Crystal & Case & Functional & Remark & Result \\
\hline
amorphous indium gallium zinc oxide with an atomic ratio of In:Ga:Zn = 2:1:3 & O atom (bonded to 2 In and 1 Ga at 1.85 to 2.24 Å), defect-free, melt-quenched sample 2 & r²SCAN with semicore states & such values missed their lab check; a learned potential made the glass & oxygen-17 quadrupolar coupling C_Q 4.71 MHz \\
Ti$_3$SiC$_2$ MAX phase & - & DFT (PBEsol) & not checked against measurements & EPC constant λ 0.284; λ$_{tr}$ (∥ a) 0.314; c-axis transport electron–phonon coupling constant 0.328; Allen-Dynes logarithmic average phonon frequency 33.5 meV \\
amorphous In-Zn oxide (In:Zn = 1:2) & O atom (bonded to 4 Zn; 2.88 Å from the defect) at an O vacancy holding one H (charge -1; as H on metal; the missing O was bonded to 1 In and 3 Zn; nearest metals In at 1.9 Å, Zn at 1.9 Å, Zn at 2.3 Å, Zn at 2.4 Å and Zn at 3.6 Å) & HSE06 on r²SCAN geometries & such values missed their lab check; a learned potential made the glass; it may ionize in a larger cell; metals trap two of the electrons, and in HSE06 such forms are almost never as stable as charge +1 & oxygen-17 quadrupolar coupling C_Q 1.94 MHz \\
stepped Ir(211) with one top-plane Ir atom replaced by Ta & - & rev-vdW-DF2 & - & Ta height above the topmost atoms of the clean surface 0.06 Å; displacement Δr of Ta from its nominal lattice site 0.11 Å; distance from the tantalum atom to its nearest iridium neighbor 2.62 Å; Ta Bader charge 1.34 e; Δr$_{max}$ (host atoms) 0.05 Å \\
adsorbed RuO$_3$(OH) + adsorbed H → adsorbed RuO$_3$ + adsorbed H$_2$O on Ru/Si-terminated CsCl-type RuSi(110) & - & RPBE//rev-vdW-DF2 & the saddle is only one stage's, and another may be higher; DFT didn't follow the whole path; a reactant or product has no intact minimum & E$_a$ relative to separately adsorbed reactants 1.85 eV \\
Sc at the fcc Rh Σ5 (210)[001] symmetric tilt GB & areal solute density 1/0.81 nm⁻² & DFT (r2SCAN) & this method missed its lab check & energy change on moving the solute from a substitutional site in bulk Rh to the most stable segregation site -0.55 eV \\
gas-phase reaction CH3CH2CH3 → CH3CHCH3 + H & - & r²SCAN-D4//PBE0-D3(BJ) & not checked against measurements & reaction enthalpy Δ$_r$H at T = 298 K 384.6 kJ mol⁻¹ \\
surface reaction OH(ads) → H(ads) + O(ads) on Si-terminated CoSi$_2$(111) & - & rev-vdW-DF2 & this method missed its lab check & forward activation barrier from the adsorbed reactant 0.96 eV \\